First-principles data

Formula	Space group	System	Theory	Result
Kr	P63/mmc	at 1 GPa	rVV10	cell volume per atom 37.5 A^3/atom
SnGe3	P-4m2	-	r²SCAN	a-axis lattice constant 4.170 Å; lattice parameter c 5.927 Å; crystal density 5.424 g cm⁻³; average nearest-neighbor distance ⟨dNN⟩ 2.529 Å
MnCu4S5	I-4	-	r²SCAN	density of states within about 0.2 eV of the Fermi energy 0.501 states/eV per atom; spin polarization around the Fermi energy 33.12 %; highest spin magnetic moment among all atomic sites 2.515 Bohr magnetons
PdPbBr6	R-3m	-	r2SCAN+rVV10	calculated bandgap energy 0.30 eV
CuBSSe	Cc	-	GGA-PBEsol	incompressibility 114 GPa
Sc6IrCo5	Cmmm	ε_[001] = +4.5%, uniaxial	HSE06	density of states within about 0.4 eV of the Fermi energy 0.334 states/eV per atom; spin polarization around the Fermi energy -6.01 %
Ga5AlP4Sb2	Pmm2	-	PET-OMat-S (machine-learned potential)	cell volume per atom 23.6 A^3/atom
Ba2SrCaSe3S	C2/m	C2/m ordering, 42% unlike pairs	SevenNet-l3i5 (machine-learned potential)	formation enthalpy -2.05 eV per atom
Ca2YPt2PdGa3	Amm2	P = 3 GPa	SCAN+rVV10	density of states within about 0.2 eV of the Fermi energy 0.493 states/eV per atom
Gd2CN2O2	P-3m1	ε_biax = -1.6% in the (0001) plane	GGA-PBEsol	cell volume per atom 14.0 A^3/atom
AlGaSe2	Cm	-	rVV10	harmonic mean of the directional hole effective masses 0.245 m₀; G_VRH 16.70 GPa; VRH-averaged elastic modulus E 42.42 GPa; Poisson's ratio (Hill) 0.270
CaNiCoC2	I-4m2	-	PET-OMat-S (machine-learned potential)	incompressibility 117 GPa
Ag2CuIn	P4/mmm	-	GGA-PBEsol	lowest ω_opt(Γ) (< 0 if imaginary) 82.09 cm-1; reflectivity at 589 nm 78.55 %; n at 589 nm 1.051; imaginary refractive index (589 nm) 3.923; n at 193 nm 1.080; imaginary refractive index (193 nm) 1.525
InGa4Al2Sb7	R3m	ε_biax = -1.5% in the (0001) plane	r²SCAN	calculated bandgap energy 0.29 eV
CsKSe	P4/nmm	-	HSE06	formation enthalpy -1.18 eV per atom
SrAg6As2	P4/mmm	P = 3 GPa	r²SCAN	density of states within about 0.2 eV of the Fermi energy 0.317 states/eV per atom